First-principles data

At the DFT-HSE06 level, hexagonal tantalum zirconium molybdenum phosphide Ta$_2$Zr$_2$MoP$_5$ (space group P-6m2) shows a density of states within about 0.2 eV of the Fermi level of 0.510 states/eV per atom.

At the r²SCAN+SOC level, trigonal W$_5$Mo intermetallic (space group P-3m1) (at the lattice parameters of Ta$_5$Mo) shows a density of states within about 0.2 eV of the Fermi level of 0.452 states/eV per atom.

At the DFT-HSE06 level, trigonal barium lanthanum palladium antimonide BaLaPd$_2$Sb$_2$ (space group P-3m1) shows a density of states within about 0.2 eV of the Fermi level of 0.252 states/eV per atom.

According to DFT-r2SCAN, RuSi (space group Pnma) has a density of states within about 0.2 eV of the Fermi level of 0.645 states/eV per atom.

According to DFT-PBEsol, PtAl5 (space group P-3m1) has a density of states within about 0.2 eV of the Fermi level of 0.393 states/eV per atom.

According to r²SCAN+rVV10, monoclinic Mg$_2$CoZn$_2$Cu intermetallic (space group C2/m) has a density of states within about 0.2 eV of the Fermi level of 0.402 states/eV per atom.

According to DFT-PBEsol, trigonal Si$_3$C (space group P-3m1) (uniaxial [11-20] strain of +3%, laterally clamped) has a density of states within about 0.2 eV of the Fermi level of 0.191 states/eV per atom, an energy relative to the unstrained cell of 6.612 meV/atom and a uniaxial stress, positive in tension of 4.966 GPa.

According to optPBE-vdW, In5Cu (space group P-3m1) has a density of states within about 0.2 eV of the Fermi level of 0.472 states/eV per atom.

At the HISS level, trigonal RhPtNiAl$_3$ intermetallic (space group P3m1) shows a density of states within about 0.2 eV of the Fermi level of 0.365 states/eV per atom.

According to MS2, tetragonal TaVSi$_2$P$_2$ (space group P4mm) has a density of states within about 0.2 eV of the Fermi level of 0.243 states/eV per atom.

At the HISS level, tetragonal VCo$_3$Ga$_4$ intermetallic (space group P4/mmm) shows a density of states within about 0.2 eV of the Fermi level of 0.241 states/eV per atom.

At the HISS+SOC level, Sb3GaP4 (space group P3m1) (on the lattice of In3GaP4) shows a density of states within about 0.2 eV of the Fermi level of 0.262 states/eV per atom.